DFT results

Q: What does HSE06 give for Ag on Zn's site in zinc-blende ZnS (space group F-43m) (in its lowest form at each charge) (remark: not checked against measurements)?
A: The formation enthalpy change ΔHf of the defect (q = +1, EF = E_VBM) at +1.5% hydrostatic volumetric strain is -56 meV.